clean Si(111)-2×2 with adatoms, reaction SiH3CH3(g) → SiH2CH3* + H* (dissociative adsorption; SiH2CH3 goes to the Si rest atom and H to the Si adatom) at an adatom and the nearest rest atom (bare Si and bare Si), 1.54 nm² cell | transition-state theory on r2SCAN+rVV10 (remark: this method missed its lab check on barriers) | log10 of the rate constant in s⁻¹ from the adsorbed state at 800 °C: 8.3